Calculated properties

wurtzite GaN with Ca on 18.8% of the cation sites and compensating vacancies on 6.25% of the N sites, stress-free, one quasi-random Ga39Ca9N45 cell
functional: r2SCAN+rVV10
mean basal-plane Born effective charge of Ga (⊥ c): 2.59 e
mean BEC of Ga along c: 2.63 e
mean basal-plane Born effective charge of Ca (⊥ c): 2.22 e
mean BEC of Ca along c: 2.42 e
mean basal-plane Born effective charge of N (⊥ c): -2.69 e
mean BEC of N along c: -2.76 e